1. Ca2CuF8 (C2/m): r2SCAN+SOC largest spin moment on one atom 0.583 μB, largest orbital moment on one atom, in size 0.047 μB
2. Cs2CaCd2O4 (C2/m), point defect Se(O) (6-fold site), 1 in every 12 substituted: HSE06 substitution energy 1.16 eV
3. RhNi5In3Sn3 (Pmm2), point defect Sb(Sn) (next to 3 In, 4 Ni and 2 Rh), 1 in every 6 substituted: PBEsol density of states within about 0.4 eV of the Fermi level 0.522 states/eV per atom
4. In3Ga5P2As6 (Cm), point defect Se(As) (site 2 of 6), 1 in every 18 substituted: r2SCAN lattice constant a 7.109 Å, lattice constant b 4.101 Å, lattice constant c 26.89 Å, mean distance from the doped site to its 4 nearest neighbours 2.588 Å, change in volume per atom 0.892 %
5. LaYTaNbO8 (C2): r2SCAN hole mass (harmonic mean over directions) 1.813 m_e, energy of mixing from La2TaNbO8 and Y2TaNbO8 in the C2 structure 13.27 meV/atom
6. La2ScGe2, (100) film, about 8 Å thick (on the ordered crystal's own axes), with Lu for the outermost La: optB88-vdW work function 3.10 eV
7. CaAuBi2 (P4/nmm), neutral point defect Bi(Au), 32-site supercell, all Δμ = 0 relative to the elemental phases: r2SCAN defect formation energy 0.92 eV
8. Cd3Hg2S2Te3 (R3m), (11-20) surface, 4.4 Å film: r2SCAN electron affinity 3.64 eV